At the ωB97M-V//ωB97X-D3(BJ) level, the gas-phase dissociation PdF(hfac)⁺ → Pd(hfac) + F⁺ (hfac: hexafluoroacetylacetonato) (remark: not checked against measurements) shows a fragmentation energy at 0 K of 10.65 eV. According to ωB97M-V//ωB97X-D3(BJ), the gas-phase dissociation NbF5(NMe3)⁺ (in loosely held pieces) → NbF5 + NMe3⁺ (remark: not checked against measurements) has a fragmentation energy at 0 K of 0.30 eV. According to ωB97M-V//ωB97X-D3(BJ), the gas-phase dissociation Si(OMe)3(dmp)⁺ → Si(OMe)3⁺ + dmp (dmp: 3-dimethylaminopropyl) (remark: not checked against measurements) has a fragmentation energy at 0 K of 2.90 eV. According to ωB97M-V//ωB97X-D3(BJ), the gas-phase dissociation CoCp(CO)(SMe2)⁺ → CoCp(CO)⁺ + Me2S (remark: not checked against measurements; the double hybrid and the other functionals disagree; a ground state's spin is unsure) has a fragmentation energy at 0 K of 2.02 eV. At the ωB97M-V//ωB97X-D3(BJ) level, the gas-phase dissociation NiCl2(NCMe)⁻ (in loosely held pieces) → NiCl(NCMe)⁻ (rearranged) + Cl (NCMe: acetonitrile) (remark: not checked against measurements; unsure, as CCSD(T) disagrees; the double hybrid and the other functionals disagree; the ion may have a lower form) shows a fragmentation energy at 0 K of 4.41 eV. According to ωB97M-V//ωB97X-D3(BJ), the gas-phase dissociation LaCp2Br⁻ → LaCpBr⁻ + Cp (remark: not checked against measurements; spin-contaminated) has a fragmentation energy at 0 K of 4.35 eV. According to ωB97M-V//ωB97X-D3(BJ), the gas-phase dissociation LaCl3(thf)⁻ → LaCl2(thf) + Cl⁻ (thf: tetrahydrofuran) (remark: not checked against measurements) has a fragmentation energy at 0 K of 2.58 eV. At the ωB97M-V//ωB97X-D3(BJ) level, the gas-phase dissociation LaCl2(NEt2)⁺ → LaCl2⁺ + NEt2 (remark: not checked against measurements) shows a fragmentation energy at 0 K of 2.27 eV.